Simulation summary

At the r2SCAN meta-GGA level, Ba3ZnB5O10(PO4) [Pmn21] shows an ε$_∞$ (r2SCAN) of 2.88.
According to r2SCAN meta-GGA, LaCu3Al2 [Cmmm] has a volume of 16.9 A^3/atom.